formula & space group & case & theory & remark & a-axis κph within one 100 nm crystallite [W/m-K] & single-grain lattice thermal conductivity κl (b axis, 100 nm grain) [W/m-K] & c-axis lattice thermal conductivity of a single 100 nm grain [W/m-K] \\
\hline
BaSeS3 & Pnma & at 300 K & r²SCAN+rVV10 & - & 0.82 & 1.1 & 0.97 \\
MnV(PO4)2F2 & P-1 & at 600 K & r²SCAN+U & - & 3.5 & 3.1 & 3.2 \\
BaSrAg2As2 & P-3m1 & at 300 K & r²SCAN+rVV10 & - & 2.3 & 2.3 & 1.5 \\
La2YSbO7 & Imma & at 300 K & r2SCAN & - & 1.7 & 2.2 & 1.8 \\
Na2UTe2O10 & C2/m & at 300 K & r2SCAN & - & 0.73 & 3.7 & 1.7 \\
NaBa2AgO4 & P4/mmm & at 600 K & r2SCAN & - & 1.8 & 1.8 & 2.2 \\
Li8PtO6 & R-3 & at 300 K & r2SCAN & - & 3.8 & 3.8 & 4.4 \\
orthorhombic neodymium cobaltate & - & at 600 K & r²SCAN+U & - & 2.6 & 2.3 & 2.7 \\
NiMn4O8 & C2/m & at 300 K & r²SCAN+U & - & 3.8 & 16 & 5.4 \\
Ag2TeO4 & C2/m & at 600 K & r2SCAN & - & 1.5 & 3.5 & 1.0 \\
příbramite (CuSbSe2) & Pnma & at 300 K & r²SCAN+rVV10 & - & 1.1 & 1.7 & 0.67 \\
NiAsO4 & I41md & at 300 K & r²SCAN+U & - & 7.7 & 7.7 & 15 \\
FeV2Se4 & Cm & at 300 K & r2SCAN & - & 1.7 & 2.8 & 1.6 \\
Ce2(CN2)NCl & Cmmm & at 300 K & r2SCAN & - & 1.5 & 1.6 & 4.0 \\
CoAs2O6 & P-31m & at 600 K & r²SCAN+U & - & 8.2 & 8.2 & 4.2 \\
AgS2 & C2/m & at 300 K & r²SCAN+rVV10 & - & 1.4 & 5.5 & 0.89 \\
delafossite CuRhO2 & R-3m & at 600 K & r2SCAN & - & 19 & 19 & 18 \\
terbium scandate & Pnma & at 600 K & r2SCAN & - & 1.7 & 1.7 & 1.7 \\
Bi2In3S7 & Cmc21 & at 300 K & r²SCAN+rVV10 & metallic, and in good metals electrons carry most of the heat; the lattice part leaves out scattering by electrons, so may be too high & 0.58 & 0.77 & 0.76 \\
double perovskite La2CoFeO6 & R-3 & at 600 K & r²SCAN+U & - & 1.7 & 1.7 & 1.8 \\
BaIn2P2 & P63/mmc & at 300 K & r²SCAN+rVV10 & - & 4.7 & 4.7 & 2.6 \\
Ba2SiN2 & Cmce & at 300 K & r2SCAN & metallic, and in good metals electrons carry most of the heat; the lattice part leaves out scattering by electrons, so may be too high & 1.8 & 1.4 & 1.2 \\
Na2ZnSi2O6 & Fdd2 & at 300 K & r2SCAN & - & 2.3 & 1.6 & 2.2 \\
Lu3AlO6 & R-3 & at 300 K & r2SCAN & - & 5.7 & 5.7 & 4.9 \\
InSbSe & Cm & at 600 K & r²SCAN+rVV10 & - & 0.82 & 1.7 & 0.50 \\
Cu2FeAsO6 & P1 & at 300 K & r²SCAN+U & - & 4.8 & 4.6 & 4.6 \\
ZnMn3O7 & R-3 & at 300 K & r²SCAN+U & - & 14 & 14 & 3.5 \\
LaIn(AsO4)2 & I-4 & at 300 K & r2SCAN & - & 1.9 & 1.9 & 1.2 \\
CaAs2O6 & P-31m & at 300 K & r2SCAN & - & 14 & 14 & 5.0 \\
β-boric oxide & Cmc21 & at 300 K & r2SCAN & - & 52 & 40 & 44 \\
MnTe2O5 & Pbcn & at 300 K & r²SCAN+U & - & 1.7 & 1.3 & 1.5 \\
Co5RhO8 & R-3m & at 600 K & r²SCAN+U & - & 13 & 13 & 15 \\